According to r2SCAN meta-GGA, the (20-1) facet of Cu<sub>3</sub>AgF<sub>6</sub> (space group C2/m) (top layer 2 F, then F, pattern: 1 of 2 that end so) has a moment within spheres of topmost atoms (Cu) of 0.53 μB.
According to r2SCAN meta-GGA, the (010) facet of Mo<sub>3</sub>U<sub>2</sub>Si<sub>4</sub> (space group P2<sub>1</sub>/c) (top layer UMo, then Si) has a moment within spheres of topmost atoms (U) of 2.53 μB and a moment within spheres of topmost atoms (Mo) of 0.01 μB.